DFT results

At the r²SCAN+U level, the MnGe(BO3)2 (0001) surface [R-3] (terminated by half a layer of Mn, with BO3 beneath, from the bulk band edges) shows a CBM depth below vacuum of 0.77 eV.
At the PBE0 level, a W atom occupying a Hf lattice site in ferroelectric orthorhombic HfO2 (remark: some electrons of W_Hf(-4) may be the host's own) shows a metastable (4−/5−) CTL above the VBM of 6.22 eV.